Computed values

At the r2SCAN meta-GGA level, a S–Ti defect pair (S$_{O}$–Ti$_{Hf}$) in monoclinic HfO$_{2}$ (space group #14) (charge 0, on the O site with 4 Hf at 2.14 to 2.25 Å, atom: Hf with 6 O at 2.02 to 2.26 Å and 1 S at 2.48 Å, 2.5 Å from the defect) shows a Hf Bader charge q (ground state) of 2.58 e and a Δq$_{Bader}$(Hf) relative to the pristine bulk of -0.07 e.